Calculated properties

| Formula | Symmetry | System | Method | Remark | Result |
|---|---|---|---|---|---|
| hafnium molybdate | P-3m1 | - | r2SCAN and r2SCAN+rVV10 | - | highest polar longitudinal optical phonon frequency 1018 cm-1 |
| scheelite-type BiLiF4 | - | hole carriers | r2SCAN with spin–orbit coupling | - | thermopower at 900 K for a doping level of 1e+18 cm⁻³ 789 μV K⁻¹; thermopower at 900 K for a doping level of 1e+19 cm⁻³ 590 μV K⁻¹; thermopower at 900 K for a doping level of 1e+20 cm⁻³ 392 μV K⁻¹; thermopower at 900 K for a doping level of 1e+21 cm⁻³ 194 μV K⁻¹ |
| ZnNaAs | P4/nmm | - | r²SCAN | without LO-TO splitting | highest-frequency Γ mode without LO–TO splitting 229 cm-1 |
| V2TiO6 | Cm | - | r2SCAN+U and HSE06 | - | piezoelectric stress coefficient e_33 maximized over crystal orientation 2.00 C/m2; maximum longitudinal piezoelectric strain constant 8.6 pC/N; largest shear component of the piezoelectric strain tensor 12.8 pC/N; absolute hydrostatic piezoelectric constant d_h 8.1 pC/N; largest longitudinal open-circuit electric field per unit uniaxial stress 43.5 mV m/N; highest electromechanical coupling constant K² (thickness mode) 5.1 % |
| K2NiF4-type rubidium tetrachlorocadmate | - | conduction electrons | HSE06 with spin–orbit coupling | - | thermopower at room temperature for a doping level of 1e+18 cm⁻³ -403 μV K⁻¹; thermopower at room temperature for a doping level of 1e+19 cm⁻³ -213 μV K⁻¹; thermopower at room temperature for a doping level of 1e+20 cm⁻³ -72 μV K⁻¹ |
| Ca5GeSe6 | C2/m | - | r2SCAN+rVV10 | - | Se rms displacement from equilibrium along a, ⟨u_a²⟩^(1/2), at 298 K 0.095 Å; b-axis RMS displacement of Se at 298 K 0.095 Å; root-mean-square displacement of selenium along the c axis at 298 K 0.095 Å |
| Al2MgSi2 | P-3m1 | conduction electrons | HSE06 with spin–orbit coupling | - | thermopower at 900 K for a doping level of 1e+18 cm⁻³ -41 μV K⁻¹; thermopower at 900 K for a doping level of 1e+19 cm⁻³ -41 μV K⁻¹; thermopower at 900 K for a doping level of 1e+20 cm⁻³ -49 μV K⁻¹; thermopower at 900 K for a doping level of 1e+21 cm⁻³ -80 μV K⁻¹ |
| ZnCdO2 | Pmn21 | hole carriers | r2SCAN with spin–orbit coupling | The undoped crystal's own electrons and holes change the coefficient by 10 μV/K or more up to 10¹⁹ per cm³ at 600 K and up to 10²⁰ at 900 K, and the second set's often at heavier doping and lower temperature too. Those values, of which some even have their sign reversed, hang on the gap, and on giving electrons and holes the same relaxation time. r2SCAN usually makes a gap too narrow. HSE06 gives these bands a gap of 1.47 eV | thermopower at room temperature for a doping level of 1e+18 cm⁻³ 637 μV K⁻¹; thermopower at room temperature for a doping level of 1e+19 cm⁻³ 442 μV K⁻¹; thermopower at room temperature for a doping level of 1e+20 cm⁻³ 258 μV K⁻¹; thermopower at room temperature for a doping level of 1e+21 cm⁻³ 108 μV K⁻¹ |
| LaRbS2 | R-3m | hole carriers | HSE06 with spin–orbit coupling | - | thermopower at room temperature for a doping level of 1e+18 cm⁻³ 568 μV K⁻¹; thermopower at room temperature for a doping level of 1e+19 cm⁻³ 375 μV K⁻¹; thermopower at room temperature for a doping level of 1e+20 cm⁻³ 217 μV K⁻¹; thermopower at room temperature for a doping level of 1e+21 cm⁻³ 127 μV K⁻¹ |
| Ba2PO3N | Pnma | electrons | r2SCAN with spin–orbit coupling | - | thermopower at room temperature for a doping level of 1e+18 cm⁻³ -595 μV K⁻¹; thermopower at room temperature for a doping level of 1e+19 cm⁻³ -398 μV K⁻¹; thermopower at room temperature for a doping level of 1e+20 cm⁻³ -210 μV K⁻¹; thermopower at room temperature for a doping level of 1e+21 cm⁻³ -66 μV K⁻¹ |
| ZnCu2GeSe2S2 | Pmn21 | hole carriers | HSE06 with spin–orbit coupling | - | thermopower at room temperature for a doping level of 1e+18 cm⁻³ 452 μV K⁻¹; thermopower at room temperature for a doping level of 1e+19 cm⁻³ 260 μV K⁻¹; thermopower at room temperature for a doping level of 1e+20 cm⁻³ 105 μV K⁻¹; thermopower at room temperature for a doping level of 1e+21 cm⁻³ 51 μV K⁻¹ |
| PtSO4 | P42/m | at 300 K | r²SCAN | - | upper cut-off frequency enclosing 50% of the integrated spectral thermal conductivity κ(ω) 60 cm-1; upper cut-off frequency enclosing 90% of the integrated spectral thermal conductivity κ(ω) 135 cm-1 |